With r2SCAN meta-GGA, we obtain for the (201) facet of triclinic Mg12Sb6ON17 (P1) (remark: may be polar) a specific surface energy of 1.44 J m-2.

With r2SCAN meta-GGA, we obtain for the (100) facet of orthorhombic Y2ThSiON4 (Cmc21) a specific surface energy of 1.30 J m-2.

Calculations on the (01-15) surface of Cs6SnO (R3m) with r2SCAN+rVV10 yield a specific surface energy of 0.18 J m-2.

Calculations on the (301) surface of La4Pd6O19 (I23) with r2SCAN meta-GGA yield a specific surface energy of 1.37 J m-2.

Calculations on the (150) surface of Ba3Cu2ScInO5Te2 (Cmcm) with r2SCAN meta-GGA yield a specific surface energy of 0.73 J m-2.

With r2SCAN meta-GGA, we obtain for the (102) facet of orthorhombic Zr4Mn3Fe3Co2 (Amm2) a specific surface energy of 2.21 J m-2.

Calculations on the (001) facet of tetragonal BaIr2B2 (I4/mmm) with r2SCAN+rVV10 yield a specific surface energy of 1.09 J m-2.

Calculations on the (10-11) facet of corundum-type Mg4Nb2O9 with r2SCAN meta-GGA yield a specific surface energy of 1.34 J m-2.

With r2SCAN meta-GGA, we obtain for the (11-1) facet of monoclinic Y6RhSe5 (C2/m) a specific surface energy of 0.79 J m-2.

With r2SCAN+U, we obtain for the (40-1) facet of monoclinic neodymium sesquioxide a specific surface energy of 1.02 J m-2.

With r2SCAN+rVV10, we obtain for the (211) facet of tetragonal Y8MgCd3Se16 (P-4m2) a specific surface energy of 0.76 J m-2.

Calculations on the (104) facet of tetragonal BaRhPdInPb (P4/nmm) with r2SCAN meta-GGA yield a specific surface energy of 0.85 J m-2.

With r2SCAN meta-GGA, we obtain for the (121) facet of orthorhombic Pd2AlO6 (Pbcn) a specific surface energy of 1.46 J m-2.

With r2SCAN meta-GGA, we obtain for the (312) facet of orthorhombic K3Gd3O5NH (Cmc21) a specific surface energy of 0.82 J m-2.

Calculations on the (001) facet of monoclinic In3AsSe3 (Cm) with r2SCAN+rVV10 (remark: may be polar) yield a specific surface energy of 0.62 J m-2.

With r2SCAN meta-GGA, we obtain for the (10-11) facet of trigonal Cu2NiGe (P-3m1) a specific surface energy of 1.27 J m-2.